r²SCAN+rVV10 predicts that MeOH adsorbed on a free monolayer of WSe2 (coverage 0.66 per nm², intact) has a shortest non-bonded adsorbate O to surface Se distance of 3.33 Å, a largest change in carbon-hydrogen bond length on adsorption of 0.002 Å, a largest change in carbon-oxygen bond length on adsorption of 0.001 Å and a largest change in oxygen-hydrogen bond length on adsorption of 0.001 Å.